formula  functional  work of separation [J/m²]  shortest distance across [Å]  contact potential [eV]
TaAs2(20-1) deposited on Ru(10-10)  r2SCAN+rVV10  3.92  2.37  0.339